DFT results

When Na$_{2}$Li$_{2}$PtO$_{4}$ (space group C2/m) is calculated with PBEsol, the θ$_{D}$^el is 396.4 K.

When VNb$_{2}$C$_{2}$ (space group Immm) is calculated with PBEsol, the θ$_{D}$^el is 622.9 K.

We ran PET-OMat-S (machine-learned potential) on ordered Ga$_{0.8}$Al$_{0.2}$As$_{0.4}$P$_{0.6}$ (space group Imm2) and found that its θ$_{D}$^el is 385.0 K.

When AlPOS3 (space group P1) is calculated with PBEsol, the θ$_{D}$^el is 342.4 K.

We ran PBEsol on YLiSe$_{2}$ (space group P-3m1) and found that its θ$_{D}$^el is 283.6 K.

When SrSn2Te3 (space group P-3m1) is calculated with PBEsol, the θ$_{D}$^el is 211.7 K.

When SrZnF$_{5}$ (space group C2/c) is calculated with PBEsol, the θ$_{D}$^el is 307.3 K.

When Sc2SeS (space group R3m) is calculated with PBEsol, the θ$_{D}$^el is 441.9 K.

When Nb$_{5}$Cr (space group Cmmm) is calculated with PET-OMat-S (machine-learned potential), the θ$_{D}$^el is 221.6 K.

When TiPd$_{2}$Sb (space group P4/mmm) is calculated with PBEsol, the θ$_{D}$^el is 311.5 K.

We ran HSE06 on IrGa$_{2}$ (space group Immm) and found that its θ$_{D}$^el is 394.5 K.

We ran HSE06 on HfNbNiSi$_{3}$ (space group Amm2) and found that its θ$_{D}$^el is 427.6 K.

We ran PBEsol on Zr$_{2}$CoSi$_{2}$ (space group Immm) and found that its θ$_{D}$^el is 560.0 K.

When La2AuCu (space group P4/mmm) is calculated with PBEsol, the θ$_{D}$^el is 169.0 K.

We ran PBEsol+D3(BJ) on Cs$_{2}$AlF$_{5}$ (space group P4/mmm) and found that its θ$_{D}$^el is 272.8 K.

When Rb2CdF2Cl2 (space group I4/mmm) is calculated with PBEsol, the θ$_{D}$^el is 205.2 K.